Calculated properties

Crystal & Space group & Functional & Result \\
\hline
Al3Cm3Si3O12N2 & C2 & r²SCAN & electron effective mass for density of states calculations 8.4 m_0; conduction-band effective DOS at room temperature 6.1e+20 cm^-3; gap to the next-higher conduction band in the same spin channel 0.00 eV; separation between E_c↑ and E_c↓ 0.06 eV; valence-band hole effective mass 3.3 m_0; hole DOS mass m_dh 2.1 m_0 \\
monoclinic Ca2LaYTe4 & P2/m & r²SCAN+rVV10 & 450 nm reflectance 21 %; 550 nm reflectance 14 %; 633 nm reflectance 12 %; 650 nm reflectance 11 % \\
tetragonal Mg2HgZn2Se5 & I-4m2 & GW (G0W0@r²SCAN) & calculated band gap 2.23 eV \\
Co2TiSi & Fm-3m & r²SCAN & real part ε_1 of the complex permittivity for 633 nm light 21; imaginary part of the dielectric function at 633 nm 7.1 \\
monoclinic K3ZnF6 & P21/c & r²SCAN & V_zz(Zn) 9.65 ×10²¹ V/m²; η_Q(Zn) 0.29; absolute value of eQV_zz/h at the zinc nucleus 28.5 MHz; position of the highest-frequency peak in the zinc NQR spectrum 8.40 MHz \\
monoclinic KNaAgBr3 & P21/m & r²SCAN+rVV10 shifted to the HSE06 gap & principal refractive index at 589 nm (axis nearly normal to the ab plane) 1.80; refractive index n_b at 589 nm 1.82; n(589 nm) at 7° from the a axis 1.83 \\
tetragonal La2TaRh3As4 & P-4m2 & r²SCAN & average volume per atom 19.3 A^3/atom \\
orthorhombic BaRhH3 & C2221 & r²SCAN shifted to the HSE06 gap & static index of refraction (electronic only) 2.70; ε_inf 7.29; n(589 nm) 2.95; Δn(λ → ∞) 0.647; birefringence at a wavelength of 589 nm 0.700; direct absorption edge (α = 1 μm⁻¹) 1.46 eV \\
orthorhombic Ag4F3 & Amm2 & r²SCAN & unscreened Drude plasma frequency ħω_p 2.83 eV; lowest unscreened intraband plasma energy over electric-field directions 0.39 eV; first (lowest) plasmon energy 2.02 eV; photon-energy span of the clear window above the plasmon 0.00 eV; solar absorptance α_s (opaque) 66 %; luminous transmittance of a 10 nm thick film 73 % \\
TiSn2O6 & P42/mnm & r²SCAN & titanium 3d occupation number per atom 1.9; centroid of the occupied Ti 3d PDOS (E_VBM = 0) -3.43 eV; tin 5s occupation number per atom 0.6; centroid of the occupied Sn 5s PDOS (E_VBM = 0) -6.71 eV; tin 5p occupation number per atom 0.8; centroid of the occupied Sn 5p PDOS (E_VBM = 0) -4.15 eV \\
monoclinic Rb2MnP2S6 & P21/c & r²SCAN+rVV10 & highest spin moment in any atom-centred sphere 4.37 Bohr magnetons; energy of the lowest competing magnetic order relative to the lowest altermagnetic order -7.5 meV per magnetic atom \\
hexagonal Ca2Co12As7 & P-6 & r²SCAN & Ca 3d PDOS at E_F (states/eV/Ca atom) 0.12; Co 3d PDOS at E_F (states/eV/Co atom) 0.34; As 4s PDOS at E_F (states/eV/As atom) 0.015; As 4p PDOS at E_F (states/eV/As atom) 0.10 \\
Ca4ZnO5 & I4 & r²SCAN & electron effective mass in the ab plane 0.45 m_0; electron effective mass along c 0.46 m_0 \\
BaZnSiO4 & Cm & r²SCAN & electron effective mass for density of states calculations 0.44 m_0; conduction-band effective DOS at room temperature 7.3e+18 cm^-3; energy offset of the second conduction band from the first 2.22 eV; valence-band hole effective mass 2.6 m_0; hole DOS mass m_dh 3.8 m_0; effective density of states in the valence band at room temperature 1.9e+20 cm^-3 \\
cubic MnFePtAl & F-43m & r²SCAN & DOS at E_F with SOC 0.39 per eV per atom; atomization energy per atom with SOC 4.65 eV/atom \\
monoclinic InSeS & P21/c & r²SCAN+rVV10 & electron effective mass 0.52 m_0 \\
monoclinic AsO2 & Pc & r²SCAN+rVV10 shifted to the HSE06 gap & static index of refraction (electronic only) 1.88; ε_inf 3.54; n(589 nm) 1.92; Δn(λ → ∞) 0.045; birefringence at a wavelength of 589 nm 0.050; constringence 34 \\
tetragonal NdCo2As2 & I4/mmm & r²SCAN & bare plasma frequency ω_pl 4.17 eV; rms electron group velocity at E_F 5.40 ×10⁵ m/s; resistivity–mean free path product (ρλ) 16.0 ×10⁻¹⁶ Ω m²; ω_p,min 3.77 eV; maximum plasma frequency 4.89 eV; resistivity scaling figure of merit ρλ for the best axis 11.6 ×10⁻¹⁶ Ω m² \\
tetragonal Cs2TcBr5Cl & I4mm & r²SCAN + spin-orbit coupling & MCA constant 0.34 MJ/m³; magnetic anisotropy energy (MAE) 0.62 meV per magnetic atom \\
Li3Sr2C6O6N6F & P63/m & r²SCAN shifted to the HSE06 gap & n_o(589 nm) 1.93; refractive index for 589 nm light polarised parallel to the c-axis 1.60 \\
Zr6C2NS3 & C2/m & r²SCAN & mean imaginary part of the interband dielectric function from 800 to 2500 nm 20 \\
orthorhombic Y3BiSb2 & Immm & HSE & calculated band gap 0.00 eV \\
orthorhombic Ti3Si4 & Cmcm & r²SCAN & bare plasma frequency ω_pl 2.82 eV; rms electron group velocity at E_F 2.97 ×10⁵ m/s; resistivity–mean free path product (ρλ) 20.6 ×10⁻¹⁶ Ω m²; ω_p,min 2.08 eV; maximum plasma frequency 3.48 eV; resistivity scaling figure of merit ρλ for the best axis 14.2 ×10⁻¹⁶ Ω m² \\
orthorhombic BaCuMnS3 & Cmcm & r²SCAN & V_zz(Ba) 6.94 ×10²¹ V/m²; η_Q(Ba) 0.05; absolute value of eQV_zz/h at the barium nucleus 39.6 MHz; position of the highest-frequency peak in the barium NQR spectrum 19.8 MHz; V_zz(Cu) -1.56 ×10²¹ V/m²; η_Q(Cu) 0.01 \\